Simulation summary

With r2SCAN meta-GGA, we obtain for the (110) surface of Sm3Ga5O12 (Ia-3d) (remark: 4f levels left out) a VBM depth below vacuum of 5.85 eV.
With r2SCAN meta-GGA, we obtain for orthorhombic NbWNi6 (Pmm2) a net magnetization of 0.00 μ_B/atom.
With r2SCAN meta-GGA, we obtain for orthorhombic cesium triborate (P212121) a bulk modulus K of 30 GPa.
Calculations on Au substituting for Cd (Au_Cd) in monoclinic CdZn2Se3 (Cc) with r2SCAN+rVV10, against HSE06's band edges yield an acceptor level above the VBM of 0.91 eV and a depth of the defect's deepest level from the nearer band edge of 0.91 eV.
With r2SCAN meta-GGA, we obtain for trigonal Mg2Al2S5 (P-3m1) a ρ of 2.40 g/cm3, an E_hull (compound itself excluded from the hull) of 22 meV atom⁻¹ and a cohesive energy of 4.25 eV/atom.
Calculations on tetragonal cesium tetrafluoromanganate(II) (I4/mmm) (gap: HSE06, wavelength: 589, thickness: 500) with r2SCAN+U with independent particles and HSE06's gap, at 589 nm yield a refractive index at 589 nm (for photon energies below the direct gap) of 1.56 and a birefringence Δn at 589 nm for a photon energy below the direct gap of 0.001.
Calculations on orthorhombic ZrWN2 (Pnma) with r2SCAN meta-GGA yield a net magnetization of 0.00 μ_B/atom.
Calculations on the orthorhombic Ca3Ag3Zn8 (013) surface (Immm) with r2SCAN+rVV10 yield a surface formation energy of 1.16 J/m^2.
With r2SCAN meta-GGA, we obtain for ScHf2N3 (P-3m1) a ρ of 10.69 g/cm3, an E_hull (compound itself excluded from the hull) of 11 meV atom⁻¹, a cohesive energy of 7.26 eV/atom and a density of states at the Fermi level of 0.24 per eV per atom.
With r2SCAN meta-GGA, we obtain for the tetragonal Ni6CuAl (113) surface (P4/mmm) a surface formation energy of 2.23 J/m^2.
Calculations on HoPd6Cu6 (Immm) with r2SCAN meta-GGA (remark: 4f moments left out) yield a net magnetization of 0.00 μ_B/atom.
Calculations on orthorhombic Y3Si4 (Immm) with r2SCAN meta-GGA yield a ρ of 4.39 g/cm3, an E_hull (compound itself excluded from the hull) of 2 meV atom⁻¹, a cohesive energy of 5.23 eV/atom and a density of states at the Fermi level of 0.30 per eV per atom.
Calculations on Cr5Si3 (I4/mcm) with DFT (PBEsol) yield a formation energy of -0.36 eV/atom. Measurements on it find a formation enthalpy of -211.4 kJ/mol (tetragonal).
Calculations on Co2Ir3 (R-3m) with r2SCAN meta-GGA yield a ρ of 17.63 g/cm3, an E_hull (compound itself excluded from the hull) of 39 meV atom⁻¹, a cohesive energy of 6.13 eV/atom and a density of states at the Fermi level of 0.99 per eV per atom.
Calculations on trigonal ordered Mg0.2Zn0.8O (P3m1) with r2SCAN+rVV10 yield a me* of 0.29 m_0.
Calculations on hexagonal Sc5Ru3 (P63/mcm) with r2SCAN meta-GGA yield a ρ of 5.82 g/cm3, an E_hull (compound itself excluded from the hull) of 93 meV atom⁻¹, a cohesive energy of 5.33 eV/atom and a density of states at the Fermi level of 0.67 per eV per atom.